* UWCN (Pnma): r2SCAN meta-GGA (remark: the magnetic order is undecided) net magnetization 0.00 Bohr magnetons per atom
* NaBiV₂O₆ (I4mm, tetragonal): r²SCAN+U net magnetization 0.00 Bohr magnetons per atom
* Sr3Sb4O13 (R3m): r2SCAN meta-GGA net magnetization 0.00 Bohr magnetons per atom
* Sm₃NiAl₃Ge₂ (P-62m, hexagonal): r2SCAN meta-GGA (remark: 4f moments left out) net magnetization 0.00 Bohr magnetons per atom
* CaPoF₆ (P-1, triclinic): HSE06 hybrid DFT net magnetization 0.00 Bohr magnetons per atom
* Mn₂RhP₂ (P-4m2, tetragonal): r2SCAN meta-GGA net magnetization 0.00 Bohr magnetons per atom
* Ta2NiOsSe (P4/nmm): r²SCAN+rVV10 net magnetization 0.00 Bohr magnetons per atom
* BeV₂O₆ (I4/mmm, tetragonal): DFT (PBEsol) net magnetization 0.00 Bohr magnetons per atom
* Na₂BaMg₂Ge₂ (R-3m, rhombohedral): DFT (PBE) net magnetization 0.00 Bohr magnetons per atom
* alpha-lead fluoride: r²SCANh net magnetization 0.00 Bohr magnetons per atom
* KVB2O6 (Cc): r2SCAN meta-GGA net magnetization 0.00 Bohr magnetons per atom
* CsAgS (Cmcm, orthorhombic): DFT (PBE) net magnetization 0.00 Bohr magnetons per atom
* CuHg₂InTe₄ (I-42m, tetragonal): r²SCAN+rVV10 net magnetization 0.00 Bohr magnetons per atom
* NiFe₂F₈ (C2/m, monoclinic): r²SCAN+U net magnetization 0.73 Bohr magnetons per atom
* RbLiMoO4 (R3c): r2SCAN meta-GGA net magnetization 0.00 Bohr magnetons per atom
* TiGa (I41/amd): r2SCAN meta-GGA net magnetization 0.00 Bohr magnetons per atom
* M-fergusonite dysprosium tantalate: r2SCAN meta-GGA (remark: 4f moments left out) net magnetization 0.00 Bohr magnetons per atom
* V2FeBe3 (P63/mmc): r2SCAN meta-GGA net magnetization 0.00 Bohr magnetons per atom
* YMg₂ Laves phase: DFT (PBE) net magnetization 0.00 Bohr magnetons per atom
* TmIr2PtB (P4/mmm): DFT (PBE) (remark: 4f moments left out) net magnetization 0.00 Bohr magnetons per atom
* calcium ferrite (Fd-3m, cubic): r2SCAN meta-GGA net magnetization 0.00 Bohr magnetons per atom
* Mo₄NiSiB₂ (I4/mcm, tetragonal): r2SCAN meta-GGA net magnetization 0.00 Bohr magnetons per atom
* LiHfPS (P4/nmm, tetragonal): r²SCAN+rVV10 net magnetization 0.00 Bohr magnetons per atom
* thallium bismuth sulfide (R-3m, rhombohedral): DFT (PBE) net magnetization 0.00 Bohr magnetons per atom